DFT results

When Fe1 Ta6 W1 in I4/mmm is calculated with DFT (r2SCAN), the calculated bandgap energy is 0.00 eV. We ran hybrid DFT (HSE06) on Mn1 Rb1 Sb1 in P4/nmm and found that its calculated bandgap energy is 1.75 eV. We ran hybrid DFT (HSE06) on Ag3 Nb1 O4 in C2/c and found that its calculated bandgap energy is 2.09 eV. When Tl2AsCl5 in I4mm is calculated with hybrid DFT (HSE06), the calculated bandgap energy is 3.95 eV. We ran DFT (r2SCAN) on Ga3 Ge1 La2 Pt4 in P4̄m2 and found that its calculated bandgap energy is 0.00 eV. We ran r2SCAN+rVV10 on Cl8 Fr1 Ga3 in C2/m and found that its calculated bandgap energy is 4.36 eV. We ran r2SCAN+rVV10 on Cd2 Cl8 Pd1 Rb2 in C2/m and found that its calculated bandgap energy is 2.08 eV. We ran hybrid DFT (HSE06) on Ba2 Pa1 S6 Tm1 in P2₁/c (remark: 4f levels left out) and found that its calculated bandgap energy is 3.12 eV. When K3NaV2O7 in C2/m is calculated with hybrid DFT (HSE06), the calculated bandgap energy is 5.05 eV. We ran DFT (r2SCAN) on Mg2Zn in P6222 and found that its calculated bandgap energy is 0.00 eV. We ran DFT (r2SCAN) on In1 La2 Pd4 Zn3 in P4̄m2 and found that its calculated bandgap energy is 0.00 eV. When Al1 K1 Sb4 in Pnma is calculated with hybrid DFT (HSE06), the calculated bandgap energy is 0.71 eV.